Simulation summary

a Nb2AlC(0001)/Pt6Si5(001) stack was studied in r²SCAN+rVV10, where its work of separation equals 4.94 J/m², its shortest distance across equals 2.50 Å and its contact potential equals -0.171 eV.